Simulation summary

With PBEsol, we obtain for ScHf2Zr [Pmm2] an E_form of -0.01 eV/atom.

With PET-OMat-S (machine-learned potential), we obtain for NaSbTe2 [R-3m] an E_form of -0.46 eV/atom.

Calculations on RbHf2PCl6 [P4/mmm] with PET-OMat-S (machine-learned potential) yield a lowest zone-center optical phonon frequency (negative if imaginary) of 39.34 cm^-1.

Calculations on alpha-Ga (biaxial ε_∥ = -2.4%, (001) plane) with PBEsol yield a DOS within ~0.2 eV of E_F of 0.200 states/eV per atom, an E_strain of 8.781 meV atom⁻¹ and an average of the two in-plane principal stresses (tension taken as positive) of -3.096 GPa.

Calculations on Au3Cu3Sn2 [P-6m2] (biaxial ε_∥ = -1%, (0001) plane) with r2SCAN+SOC yield a DOS within ~0.2 eV of E_F of 0.254 states/eV per atom.

Calculations on ScGe2GaS5 [P3m1] with HSE06 yield a calculated VBM–CBM gap of 0.47 eV.

Calculations on Ta2NbWCo12 [I4/mmm] (biaxial ε_∥ = +0.8%, (001) plane) with rev-vdW-DF2 yield a DOS within ~0.4 eV of E_F of 0.977 states/eV per atom.

Calculations on ZrSnGeSi3N8 [R3m] (+1.2% uniaxial deformation along [0001]) with LDA yield an average electron effective mass of 0.20 m_0.